Calculated properties

Task: estimate the GGA-PBEsol result for WTiO4 in Cmmm (at 2.5 GPa).
Answer: cell volume per atom 10.7 Å^3/atom

Task: estimate the MACE-MPA-0 (machine-learned potential) result for Ti<sub>2</sub>V<sub>2</sub>Si<sub>3</sub>Pd in Pm (uniaxially strained by -1% along [001]).
Answer: cell volume per atom 14.6 Å^3/atom

Q: What does GGA-PBEsol give for SiCO<sub>4</sub> in P2<sub>1</sub>?
A: The cell volume per atom is 9.9 Å^3/atom.

Task: estimate the PET-OMat-S (machine-learned potential) result for Pb<sub>2</sub>SnSSe<sub>2</sub> in Immm (uniaxially strained by -0.75% along [100]).
Answer: cell volume per atom 28.3 Å^3/atom

Q: What does PET-OMat-S (machine-learned potential) give for V2CO in R-3m?
A: The cell volume per atom is 10.0 Å^3/atom.

Q: What does GGA-PBE give for In5P2As2Sb in I-4m2?
A: The cell volume per atom is 29.8 Å^3/atom.

Q: What does GGA-PBEsol give for InGa3O6 in R3 (-0.8% biaxial strain in the (0001) plane)?
A: The cell volume per atom is 10.3 Å^3/atom.

Q: What does GFN1-xTB (tight binding) give for Mo<sub>3</sub>VS<sub>7</sub>Se in Cm (at p = 2 GPa)?
A: The cell volume per atom is 16.6 Å^3/atom.